Compound	Space group	System	Theory	Remark	Energy of substitution [eV]
BiRh4Sb3Sr2	C222, No. 21	point defect Sn_Sb (5-fold site), 1-in-9 replacement	DFT-HSE06	-	0.33
Mn2Sn3O8	C2/m	P substituting for O (next to 3 Sn), 1 in 16	DFT-HSE06	doubtful: it includes the strain energy of another functional's geometry	5.02
As3In8P4Sb	Cm, No. 8	point defect Hg_In (site 7 of 8), 1-in-16 replacement	PET-OMat-S+D3(BJ) (machine-learned potential)	-	0.93
Mg2Pd3Sn3	P63/mcm	Cd substituting for Mg, 1 in 8	rMS-RPBEl	doubtful: it includes the strain energy of another functional's geometry	0.64